Calculated properties

BEEF-vdW run on Ta₄CN in P3̄m1, #164 finished: density of states within about 0.2 eV of the Fermi level = 0.375 states/eV per atom
PBEsol run on CoPt2Ni in P2/m, +2.4% biaxial strain in the (001) plane, other dimensions held (remark: without LO-TO splitting) finished: top optical phonon = 227 cm-1
r2SCAN run on ZnMgCdSSe₂ in Cc, #9, -0.75% uniaxial strain parallel to [010] finished: longest distance from Zn to its first shell of neighbours = 2.472 Å, mean transverse strain = 0.249 %
HSE06 run on AuSr₂As in Fm3̄m, #225, in the Ca₂AuAs lattice finished: theoretical smallest direct gap = 1.139 eV
PBEsol run on RuPt3 in Cmmm (remark: without LO-TO splitting) finished: top optical phonon = 210 cm-1
DD-r2SCANH run on InYSe₃ in Pnma, #62 finished: theoretical band gap = 1.90 eV
r2SCAN+D3(BJ)-ATM+SOC run on Zn₃Be₃Te₄Se₂ in P1, #1 finished: volume = 23.3 Å³/atom
GAM run on Mg2SiO4 in Fd-3m, +3% uniaxial strain along [111], other dimensions held finished: energy relative to the unstrained cell = 8.867 meV/atom, uniaxial stress, positive in tension = 9.847 GPa
PET-OMat-S (machine-learned potential) run on SnRuLa in P4/nmm, #129 (remark: without LO-TO splitting) finished: top optical phonon = 186 cm-1
optB88-vdW run on SnNi₂Rh in P4/mmm, #123 finished: net moment = 0.13 μB/atom
MACE-MPA-0 (machine-learned potential) run on InNaI₄ in I4̄, #82 finished: shear modulus (Hill average) = 2.25 GPa, Young's modulus (Hill average) = 5.83 GPa, elastic constant C11 = 5.96 GPa, elastic constant C12 = 3.01 GPa, elastic constant C13 = 4.29 GPa, elastic constant C33 = 9.88 GPa
HISS run on Zr2GeC in R3m finished: density of states within about 0.2 eV of the Fermi level = 0.340 states/eV per atom, mean Fermi velocity = 6.830 10⁵ m/s, shear modulus (Hill average) = 104.1 GPa, Young's modulus (Hill average) = 255.6 GPa, elastic constant C11 = 296.4 GPa, elastic constant C12 = 81.39 GPa
PBEsol run on BiGaSe₄ in Cmmm, #65 finished: density of states within about 0.2 eV of the Fermi level = 0.815 states/eV per atom
r2SCAN run on BiAlMg₂O₆ in R3, #146 finished: energy of formation = -2.32 eV/atom
r2SCAN run on MoBaS₄ in I4₁/a, #88 finished: mean electron mass = 1.21 m_e
PBEsol run on Ni3Sn in I4/mmm finished: energy of formation = -0.20 eV/atom; vs measured: Ni3Sn (LT, P63/mmc): formation enthalpy -99.6 kJ/mol (298 K, nominal composition Ni0.74Sn0.26, tin solution calorimetry)
HSE12s run on In₃Co₂Ni in P4/mmm, #123 finished: theoretical band gap = 0.00 eV
LDA run on Pt₃Si₂ in R3̄m, #166 finished: density of states within about 0.2 eV of the Fermi level = 0.524 states/eV per atom
HSE06 run on AlLu₂ScO₆ in C2/m, #12 finished: theoretical smallest direct gap = 5.556 eV, hole mass (harmonic mean over directions) = 1.159 m_e
DD-r2SCANH run on epsilon-Bi₂O₃ finished: theoretical smallest direct gap = 3.879 eV; vs measured: Bi2O3 (β, tetragonal, P-421c): band gap 2.58 eV
PET-OMat-S (machine-learned potential) run on Pd2B in Pnnm, +1% uniaxial strain along [001] finished: lowest optical phonon at the zone centre (negative if imaginary) = 72.03 cm⁻¹
HSE06 run on WAlScO₆ in P3̄1c, #163 finished: lattice constant a = 5.042 Å, lattice constant c = 8.492 Å, density = 6.250 g/cm³, mean distance to the nearest neighbour = 1.936 Å, mean distance from Al to its 6 nearest neighbours = 1.964 Å
r2SCAN run on Nb3MoRu2 in P4/mmm finished: lowest optical phonon at the zone centre (negative if imaginary) = 89.10 cm⁻¹
LDA run on CoAgCuBr₄ in I4̄, #82 finished: largest spin moment on one atom = 2.380 μB